Simulation summary

r2SCAN+U predicts that Mg₁₁NiO₁₂ [P4/mmm] has a G of 133 GPa and a Young's modulus of 316 GPa.